Simulation summary

Compound & Symmetry & System & Functional & Remark & On-site force constant of Ag (in any direction) [eV/Å²] \\
\hline
3C-SiC & - & substitutional Ag impurity at the C site, q = +3 & r2SCAN & - & 13.3 \\
C & Fd-3m & Ag on C's site, neutral, 3 unpaired electrons & PBEsol & from a small supercell, whose images affect the defect strongly & 35.9 \\